Zr3Cu2Zn (Fd-3m) / r²SCAN / color coordinate L*: 83 / CIELAB a* (+ red, − green): -3 / CIELAB b*: 10 / chroma in the CIE L*a*b* colour space: 10
PdGeF6 (P-31c) / r²SCAN / CBM effective mass: 30.00 m_e